Calculated properties

At the r2SCAN level, Ti6NbAlC4 in P-6m2 shows an enthalpy of formation of -0.82 eV atom⁻¹.